Simulation summary

HSE06 gives a F interstitial defect in zinc-blende SiGe (an ordered alloy, charge 0, spin 1/2, about Cs symmetry, nucleus: Ge with 4 Si at 2.38 to 2.41 Å, 3.26 Å from the atom with the most spin) (remark: this charge is never the stable one; the isotropic part lacks core polarization) a ⁷³Ge A-tensor principal component with the smallest absolute value of -16.4 MHz, a ⁷³Ge hyperfine principal value A2 (ordered by magnitude) of -17.3 MHz and a ⁷³Ge A-tensor eigenvalue of largest magnitude of -17.4 MHz. HSE06 gives a vacancy–Ge defect pair (Va_{C}–Ge_{Si}) in 4H-SiC (4H polytype, charge -1, spin 1/2, on the hexagonal site of C and the hexagonal site of Si, about C1 symmetry, nucleus: Ge with 3 C at 1.99 to 2.02 Å, part of the defect, 2.97 Å from the atom with the most spin) (remark: the isotropic part lacks core polarization) a ⁷³Ge A-tensor principal component with the smallest absolute value of -62.8 MHz, a ⁷³Ge hyperfine principal value A2 (ordered by magnitude) of -63.2 MHz and a ⁷³Ge A-tensor eigenvalue of largest magnitude of -75.4 MHz. HSE06 gives a H–vacancy defect pair (H_{i}–Va_{O}) in α-quartz GeO2 (charge 0, spin 1/2, about C1 symmetry, nucleus: Ge with 3 O at 1.78 to 2.17 Å, 2.78 Å from the atom with the most spin) (remark: this charge is never the stable one; the isotropic part lacks core polarization) a ⁷³Ge A-tensor principal component with the smallest absolute value of -619 MHz, a ⁷³Ge hyperfine principal value A2 (ordered by magnitude) of -622 MHz and a ⁷³Ge A-tensor eigenvalue of largest magnitude of -629 MHz. HSE06 gives a Ge–B defect pair (Ge_{Si}–B_{Si}) in alpha-quartz SiO2 (space group P3221, #154) (charge +1, spin 1, about C1 symmetry, nucleus: Ge with 4 O at 1.71 to 1.79 Å, part of the defect, 3.55 Å from the atom with the most spin) (remark: HSE06, which gave the structure, may spread the hole too far; the isotropic part lacks core polarization) a ⁷³Ge A-tensor principal component with the smallest absolute value of 1.97 MHz, a ⁷³Ge hyperfine principal value A2 (ordered by magnitude) of 2.60 MHz and a ⁷³Ge A-tensor eigenvalue of largest magnitude of 2.72 MHz. HSE06 gives a N–Ge defect pair (N_{i}–Ge_{Si}) in Si (charge 0, spin 1/2, about Cs symmetry, nucleus: Ge with 4 Si at 2.41 to 2.49 Å, part of the defect, 3.98 Å from the atom with the most spin) (remark: the isotropic part lacks core polarization) a ⁷³Ge A-tensor principal component with the smallest absolute value of -0.01 MHz, a ⁷³Ge hyperfine principal value A2 (ordered by magnitude) of -0.04 MHz and a ⁷³Ge A-tensor eigenvalue of largest magnitude of 0.08 MHz. HSE06 gives a lattice vacancy in Ge (at the measured lattice, charge -2, spin 1, about C3v symmetry, nucleus: Ge with 4 Ge at 2.45 to 2.46 Å, 4.27 Å from the atom with the most spin, mean of 3 alike) (remark: the ground state is unsure; probably depends on the cell's size; sensitive to the k-mesh; the isotropic part lacks core polarization) a ⁷³Ge A-tensor principal component with the smallest absolute value of -1.97 MHz, a ⁷³Ge hyperfine principal value A2 (ordered by magnitude) of -2.04 MHz and a ⁷³Ge A-tensor eigenvalue of largest magnitude of -4.17 MHz.